[HSE06] TaV7 (I4/mmm), +4.5% shear strain between [001] and [100]: calculated VBM–CBM gap = 0.0 eV
[WC] Rh5RuAl6 (Cmmm, orthorhombic): formation energy per atom = -1.0 eV/atom
[vdW-DF2] PbCd2SSe2 (Imm2) (remark: doubtful): hole eff. mass (directional harmonic avg.) = 1.403 m_e
[HSE06+D3(BJ)] InBiSb2S3Te3 (Pm): calculated VBM–CBM gap = 0.6 eV